Simulation summary

amorphous HfO₂ bearing 6.7 OH groups per square nanometer, C atom (bonded to H and 3 F) of intact adsorbed CHF3, coverage = 0.84/nm2
functional: r2SCAN+rVV10
remark: one small patch, and a learned potential made the glass
bond length C-H: 1.09 Å
shortest bond length C-F: 1.34 Å
longest bond length C-F: 1.36 Å
height above the adsorbate-free surface's top heavy atom: -1.1 Å

wurtzite GaN, Au_Ga, net magnetization 1 μB (q = -1), 0 μB (q = -2)
functional: HISS
mass-weighted displacement ΔQ between the charge states (-1/-2): 2.54 amu^½ Å
largest displacement of an atom between the charge states (-1/-2): 0.20 Å

amorphous SiO₂ surface bearing 4.1 OH groups per nm², reaction [C4H9O3P]H* + Ru(EtCp)(dmpd) → [C4H9O3P]Ru(EtCp)* + Hdmpd (Ru(EtCp)(dmpd) = (2,4-dimethylpentadienyl)(ethylcyclopentadienyl)ruthenium) at a full inhibitor layer of butylphosphonic acid (bound by BuPO3H2 + OH* → PC4H10O3* + H2O; 3.4 per nm²), less one molecule per cell,, 10 Pa gas pressure, 1.45 nm² cell
functional: transition-state theory on ωB97M-V//r2SCAN+rVV10
remark: not checked against measurements; from a constrained structure, not a true saddle; one patch of a glass that a learned potential made; the slab has a lower form; with estimated vibrations
Arrhenius activation energy of the reaction from the adsorbed state (250 °C): 1.03 eV
log10 of the rate constant of the reaction from the adsorbed state in s⁻¹ (250 °C): 3.4
log10 of the reverse rate constant in s⁻¹ (250 °C): 1.3
log10 of the reaction probability per collision (250 °C): -6.3

SiH₂F₂(ads) on NiSi₂(111) with Si termination
functional: rev-vdW-DF2
zero-point energy change on adsorption: 0.02 eV
net Bader charge on the adsorbate: -0.05 e
work function change on adsorption (one adsorbate per 1.15 nm²): 0.30 eV
highest harmonic wavenumber of the adsorbate: 2215 cm-1

surface reaction CCHCC_ads → CHCC_ads + C_ads over Ru(0001)
functional: optB88-vdW//rev-vdW-DF2
remark: not checked against measurements
reaction energy (each species adsorbed separately): -0.09 eV

gaseous SiHFCl, name: chlorofluorosilyl radical
functional: B2GP-PLYP-D3(BJ)//ωB97X-D3(BJ)
remark: not checked against measurements
vertical ionization energy: 9.25 eV
vertical electron affinity: 1.16 eV
anion vertical detachment energy: 2.67 eV

gaseous SnS2, name: tin disulfide
functional: binary-encounter-Bethe (BEB) theory on Hartree-Fock orbitals with an ωB97M-V threshold
peak total electron-impact ionization cross section: 11.4 Å²

cubic Cu (Fm-3m), Hf_Cu
functional: r2SCAN + defect scattering theory
residual resistivity in the dilute limit: 10.4 μΩ cm per at.%

CH₃CH₂C/TiSi(210) (Si termination, lattice parameters b < c < a)
functional: optB88-vdW//rev-vdW-DF2
remark: the same calculation in rev-vdW-DF2 missed its lab check
formation energy (against CH4(g) and H2(g)): 2.18 eV

neutral Al atom interacting with a neutral Ir atom in vacuum, lowest electronic state found, classical scattering, repulsive part of the potential, vs. center-of-mass energy
functional: scalar-relativistic LDA
remark: not checked against measurements
momentum-transfer cross section (at 100 eV): 3.77 Å²
momentum-transfer cross section (at 300 eV): 2.36 Å²
momentum-transfer cross section (at 1000 eV): 1.24 Å²
momentum-transfer cross section (at 3000 eV): 0.628 Å²

Al cluster with 6 atoms on Mo(110), prior to any reaction with the substrate
functional: r2SCAN+rVV10
remark: this method missed its lab check
energy of the heaped or upright form less the flat-lying form: 1.15 eV

wurtzite AlN alloyed with Sc at 33.3% of the cation sites, stress-free, Al₃₂Sc₁₆N₄₈ SQS supercell, one configuration
functional: HSE
lattice constant a: 3.263 Å
lattice constant c: 4.996 Å